Calculated properties

formula & system & theory & remark & mean Fermi velocity [10⁵ m/s] \\
\hline
trigonal barium disilicide & (11-20)-plane biaxial strain: -1.5% & r2SCAN+SOC & doubtful & 5.701 \\